crystal & functional & remark & log₁₀(k_−1/s⁻¹), reverse step, per site with θ = 1 for each reacting adsorbate, T = 300 °C \\
\hline
the reaction SiHCl* → SiH* + Cl* on Mo(111) & harmonic transition-state theory on rev-vdW-DF2 & this method missed its lab check on barriers; no saddle, as the path falls straight to the products; a reactant or product has no intact minimum & -2.2 \\